compound; functional; remark; result; experiment
P6422 TaSi2(0001) on R-3c TeO3(0001); r2SCAN+rVV10 with HSE06 band edges; this method failed a lab check: a barrier's change between two metals on one substrate; "n-type Schottky barrier -0.30 eV; p-type Schottky barrier 3.44 eV"; -
PtS2 monolayer contacted by ZrSiTe; r2SCAN+rVV10 with HSE06 band edges; this method failed a lab check: a barrier's change between two contacts, against spectra; "n-type Schottky barrier 0.821 eV; p-type Schottky barrier 1.829 eV"; -
Mg deposited on InAlAs2 (001); r2SCAN with HSE06 band edges; "this method failed a lab check: a barrier's change between two contacts on one III–V crystal; this method failed a lab check: a barrier's change between two nitrides or other such compounds on Si or Ge"; "n-type Schottky barrier 0.24 eV; p-type Schottky barrier 1.12 eV"; -
PdSe2 monolayer contacted by Re (10-10); r2SCAN+rVV10 with HSE06 band edges; "the sheet didn't stay whole; this method failed a lab check: a barrier's change between two contacts, against spectra"; "n-type Schottky barrier 1.288 eV; p-type Schottky barrier 0.957 eV"; -
amorphous Sc0.6Ca0.4O1.3 on GaN; r2SCAN with hybrid band edges; "a learned potential made the glass; this method failed a lab check: barrier for electrons"; ΔEc (insulator relative to the semiconductor) 1.573 eV; -
La3S4 deposited on Si (001); r2SCAN with HSE06 band edges; this method failed its lab check; "n-type Schottky barrier 0.32 eV; p-type Schottky barrier 0.80 eV"; -
Cr(110) on Zr-ended SrZrO3(010) (orthorhombic perovskite structure); r2SCAN+rVV10 with HSE06 band edges; -; n-type Schottky barrier 1.37 eV; -
tetragonal NbTe4 (100)/tetragonal SnO2 (110); r2SCAN+rVV10 with HSE06 band edges; this method failed a lab check: a barrier's change between two metals on one substrate; "n-type Schottky barrier -0.30 eV; p-type Schottky barrier 3.16 eV"; -
TaN (11-20) (P-6m2)/SiO2 (101) (I-42d); r2SCAN+rVV10 with HSE06 band edges; this method failed a lab check: a barrier's change between two metals on one substrate; "n-type Schottky barrier 3.17 eV; p-type Schottky barrier 4.66 eV"; -
TiB2 deposited on 3C-SiC (001); r2SCAN with HSE06 band edges; this method failed its lab check; "n-type Schottky barrier -0.35 eV; p-type Schottky barrier 2.57 eV"; -
Pm-3m LaMg(110) on R-3m BaGeF6(11-20); r2SCAN+rVV10 with HSE06 band edges; this method failed a lab check: a barrier's change between two metals on one substrate; "n-type Schottky barrier 0.51 eV; p-type Schottky barrier 8.05 eV"; -
WC-type ZrTe (10-11)/hexagonal BaNiO3 (10-10); r2SCAN+rVV10 with HSE06 band edges; this method failed a lab check: a barrier's change between two metals on one substrate; "n-type Schottky barrier 0.59 eV; p-type Schottky barrier 2.61 eV"; -
Ag3Sb on AlGaN2(0001); r2SCAN with HSE06 band edges; this method failed its lab check; "n-type Schottky barrier 1.35 eV; p-type Schottky barrier 2.84 eV"; -
monoclinic Hf2Te (001)/rhombohedral Ag3AsSe3 (11-20); r2SCAN+rVV10 with HSE06 band edges; this method failed a lab check: a barrier's change between two metals on one substrate; "n-type Schottky barrier 0.91 eV; p-type Schottky barrier 0.43 eV"; -
Ti on InAlP2(110); r2SCAN with HSE06 band edges; "this method failed a lab check: a barrier's change between two contacts on one III–V crystal; this method failed a lab check: a barrier's change between two nitrides or other such compounds on Si or Ge"; "n-type Schottky barrier 0.99 eV; p-type Schottky barrier 1.24 eV"; -
Sc5Si3 deposited on SiGe (001); r2SCAN with HSE06 band edges; -; "n-type Schottky barrier 0.35 eV; p-type Schottky barrier 0.69 eV"; -
LaSn3 deposited on GaSb (001); r2SCAN with HSE06 band edges; this method failed its lab check; "n-type Schottky barrier 0.23 eV; p-type Schottky barrier 0.31 eV"; -
Li3PO4 (110) covered by TiN (001); r2SCAN+rVV10 with HSE06 band edges; -; n-type Schottky barrier 2.96 eV; -
Cmcm ZrGe2(001) on Fddd RuAl2(111); r2SCAN+rVV10 with HSE06 band edges; this method failed a lab check: a barrier's change between two metals on one substrate; "n-type Schottky barrier 0.89 eV; p-type Schottky barrier -0.30 eV"; -
P6/mmm BaAg5(11-21) on Pmc21 AlGaN2(100) [wurtzite (11-20)]; r2SCAN+rVV10 with HSE06 band edges; this method failed a lab check: a barrier's change between two metals on one substrate; "n-type Schottky barrier 1.96 eV; p-type Schottky barrier 2.43 eV"; -
Ir(111) on LaScO3(100) (orthorhombic perovskite structure); r2SCAN+rVV10 with HSE06 band edges; -; n-type Schottky barrier 3.16 eV; -
cubic NdSe (100)/half-Heusler TmNiSb (110); r2SCAN+rVV10 with HSE06 band edges; "this method failed a lab check: a barrier's change between two metals on one substrate; 4f levels left out"; "n-type Schottky barrier 0.41 eV; p-type Schottky barrier -0.03 eV"; -
Nb3Ge on α-Ga2O3(11-20); r2SCAN with HSE06 band edges; this method failed its lab check; "n-type Schottky barrier 0.44 eV; p-type Schottky barrier 4.18 eV"; -
Co2B on diamond(001); r2SCAN with HSE06 band edges; this method failed its lab check; "n-type Schottky barrier 4.39 eV; p-type Schottky barrier 0.91 eV"; -
tetragonal CuAl2 (101)/orthorhombic MoO3 (100); r2SCAN+rVV10 with HSE06 band edges; this method failed a lab check: a barrier's change between two metals on one substrate; "n-type Schottky barrier 0.20 eV; p-type Schottky barrier 3.01 eV"; -
Hf2Si on Si(001), with segregated As; r2SCAN with HSE06 band edges; this method failed its lab check; "n-type Schottky barrier 0.27 eV; p-type Schottky barrier 0.85 eV"; -
NbH2 on 4H-SiC(000-1); r2SCAN with HSE06 band edges; this method failed its lab check; "n-type Schottky barrier 1.32 eV; p-type Schottky barrier 1.81 eV"; -
V3Ge on Si(001); r2SCAN with HSE06 band edges; -; "n-type Schottky barrier 0.45 eV; p-type Schottky barrier 0.66 eV"; -
HfN deposited on ZnSe (001); r2SCAN with HSE06 band edges; "this method failed a lab check: a barrier's change between two contacts on one III–V crystal; this method failed a lab check: a barrier's change between two nitrides or other such compounds on Si or Ge"; "n-type Schottky barrier 1.21 eV; p-type Schottky barrier 1.08 eV"; -
TiS3 monolayer contacted by As (0001); r2SCAN+rVV10 with HSE06 band edges; this method failed a lab check: a barrier's change between two contacts, against spectra; "n-type Schottky barrier 0.33 eV; p-type Schottky barrier 0.786 eV"; -
Ir(111) on SiC(110) (zinc blende structure); r2SCAN+rVV10 with HSE06 band edges; -; n-type Schottky barrier 0.81 eV; Ir on SiC (4H): Schottky barrier for electrons 1.46 eV (298 K, as-deposited contact, zero-bias apparent barrier, I-V)
VNi2Ga deposited on GaP (110); r2SCAN with HSE06 band edges; this method failed its lab check; "n-type Schottky barrier 1.20 eV; p-type Schottky barrier 1.03 eV"; -